Sc4Zr7Pb2B20 in P-6m2 / PBEsol / average volume per atom: 11.4 A^3/atom
KGaSi2Te6 in I4/mcm / PBEsol / average volume per atom: 34.6 A^3/atom
HoErOsB6 in #55 / LDA / modulus of rigidity (G): 218 GPa / E: 502 GPa
BiScO3 in #148 / r2SCAN / crystallographic density D_x: 6.20 g/cm3 / energy above the lowest-energy combination of other phases: 68 meV/atom / atomization energy per atom: 5.47 eV/atom
NaB3CN2 in #63 / HSE06 / average volume per atom: 11.3 A^3/atom
Ca4Ir7As6 in #229 / r2SCAN / crystallographic density D_x: 11.19 g/cm3 / energy above the lowest-energy combination of other phases: 8 meV/atom / atomization energy per atom: 5.18 eV/atom / D(E_F): 0.45 per eV per atom
Sr2Ca3LaCu2Zn4Si6(132) in #12 / r2SCAN / surface energy σ: 0.97 J/m2
LiMgGeSe3 in #162 / r2SCAN / ΔH_f: -1.02 eV/atom
Pb2CdS3 in #62 / r2SCAN+rVV10 / magnetization M: 0.00 μB/atom
TaHSe2 in #160 / r2SCAN+rVV10 / ΔH_f: -0.86 eV/atom
K8HC15O(OH)7 in #2 / r2SCAN+rVV10 / ΔH_f: -0.86 eV/atom
InGa2AlO6 in #12 / r2SCAN / bulk modulus B_0: 173 GPa